Simulation summary

formula  case  method  remark  result
amorphous InGaZnO4 quenched at 270 K/ps  In atom (bonded to 6 O; 2.97 Å from the defect) at interstitial H (charge +1; as a hydroxyl; nearest metals Ga at 2.6 Å, Zn at 2.7 Å, In at 2.7 Å, In at 3.0 Å and In at 3.0 Å)  HSE06 on r2SCAN geometries  such values missed their lab check, which had only other elements; a learned potential made the glass; includes a lasting rearrangement of the glass  ¹¹⁵In quadrupolar coupling constant C_Q 142 MHz
methylated amorphous SiO2 (a model of SiOCH), with 2.8 Si-CH3 and 1.4 OH per nm²  reaction C4H12NSi* + H2 → C4H13NSi + H* at a full inhibitor layer of bis(dimethylamino)dimethylsilane (bound by SiMe2(NMe2)2 + H* → SiC4H12N* + C2H7N; 0.7 per nm²), 1.45 nm² cell, gas at 10 Pa  transition-state theory on ωB97M-V//r2SCAN+rVV10  r2SCAN+rVV10 missed its lab check on layers' densities and losses; one patch of a glass that a learned potential made; the slab may have a lower form  Arrhenius Ea of the reaction from the adsorbed state at 250 °C 2.70 eV; log10 k_fwd (k_fwd in s⁻¹, adsorbed reactant) at 250 °C -16.4; log10 of the backward rate constant (s⁻¹) at 250 °C -2.6; Arrhenius activation energy for desorption of the gaseous product at 250 °C 0.47 eV; decadic logarithm of the rate constant for release of the gaseous product from the surface in s⁻¹ at 250 °C 12.7; log10 of the reactive sticking coefficient at 250 °C -29.0